Calculated properties

crystal; symmetry; case; functional; remark; result
Ti2AlC; P6_3/mmc, no. 194; Mo at an interstitial site; RPBE on r2SCAN geometries; not checked against measurements; solution energy (against bulk Mo) 2.20 eV
amorphous InGaZnO4 of low density (5.24 g/cm³); -; "O atom (bonded to 3 In and 1 Zn; 3.11 Å from the defect) at an O vacancy holding two H (charge 0; as two H on metals; the missing O was bonded to 2 Ga and 1 Zn; nearest metals Ga at 1.9 Å, Zn at 2.1 Å, Ga at 2.2 Å, In at 3.4 Å and Ga at 3.7 Å)"; LAK on r2SCAN geometries; "such values missed their lab check; a learned potential made the glass"; quadrupole coupling C_Q of ¹⁷O 3.41 MHz
a-In–Ga–Zn–O with cation ratio In:Ga:Zn = 3:1:1; -; "O atom (neighbours Zn at 1.98 Å (which has 5 O), Zn at 2.12 Å (4 O), In at 2.14 Å (6 O), In at 2.23 Å (5 O); 3.48 Å from the defect) at an O vacancy holding one H (charge +1; as H on metal; the missing O was bonded to 2 In and 1 Zn; nearest metals In at 1.8 Å, Zn at 1.9 Å, In at 2.1 Å, In at 3.3 Å and Zn at 3.4 Å)"; HSE06 ΔSCF on r2SCAN geometries; "not checked against measurements; a learned potential made the glass; includes a lasting rearrangement of the glass; without the cell's charged background, about 0.2 eV higher per unit of positive charge"; core-level O 1s binding-energy shift (relative to its element's mean in the defect-free film) -0.01 eV
a-In–Ga–Zn–O with cation ratio In:Ga:Zn = 5:1:6; -; "O atom (bonded to 2 In and 1 Ga; 3.59 Å from the defect) at an O vacancy (charge 0; the missing O was bonded to 4 In; nearest metals In at 1.5 Å, In at 2.1 Å, In at 2.2 Å, In at 2.6 Å and Zn at 3.7 Å)"; r2SCAN; "such values missed their lab check; a learned potential made the glass"; "quadrupole coupling C_Q of ¹⁷O 3.37 MHz; field-gradient asymmetry η 0.33"
clean TiN(100); -; "reaction [C4H9S]* + Mo(MeCp)(CO)2(NO) → [C4H9S]Mo(MeCp)(CO)(NO)* + CO (Mo(MeCp)(CO)2(NO) = dicarbonyl(methylcyclopentadienyl)(nitrosyl)molybdenum) at a full inhibitor layer of butanethiol (bound by BuSH → C4H9S* + ½ H2; 5.6 per nm²), less one molecule per cell,, simulation cell cross-section 1.78 nm²"; r2SCAN+rVV10; "an unconfirmed saddle; other bonds change too; the reference layer relaxed to a lower form"; "reacting Mo-S distance at the transition state 2.57 Å; reacting Mo-C distance at the transition state 2.28 Å"
SiO2 (amorphous, low density); -; one HCl molecule, at one supercell's bottleneck, ringed by 10 Si and 10 O atoms and centred 2.72 Å from the nearest atom of the empty host, with a closest H–O contact of 2.35 Å; r2SCAN on r2SCAN+rVV10 geometries; "not checked against measurements; the glass is a bond-switching model"; "barrier to permeation (highest point of the easiest path through the glass, relative to the free gas) 0.08 eV; barrier to diffusion (highest point of the easiest path through the glass, relative to the lowest site) 0.28 eV"
alpha-Ge; -; defect pair of a substitutional N atom and a substitutional C atom, using measured cell parameters, net charge -3; r2SCAN; "such values missed their lab check; one k-point can split like atoms by about 0.3 eV"; "initial-state Ge 2p binding-energy shift from the perfect crystal (one atom 2.6 Å from the defect's centre) -0.47 eV; initial-state Ge 2p binding-energy shift from the perfect crystal (one atom 2.7 Å from the defect's centre) -0.39 eV; initial-state Ge 2p binding-energy shift from the perfect crystal (one atom 2.8 Å from the defect's centre) -0.47 eV; initial-state Ge 2p binding-energy shift from the perfect crystal (one atom 3.0 Å from the defect's centre) -1.00 eV; initial-state Ge 2p binding-energy shift from the perfect crystal (mean over 2 atoms 3.3 Å from the defect's centre) -1.08 eV; initial-state Ge 2p binding-energy shift from the perfect crystal (one atom 3.7 Å from the defect's centre) -0.43 eV"
diamond cubic Si; -; substitutional Y atom, charge state +1, off-center Y, free-carrier scattering neglected; r2SCAN + T-matrix and Boltzmann transport; "this method missed its lab check on dopants that give free carriers; rough, as it's largely extrapolated to long waves; rough, as its electronic state depends on the k-points; sensitive to a small gap between the defect's levels"; lattice thermal conductivity at 300 K (1e21 defects/cm³) 17.9 W/(m K)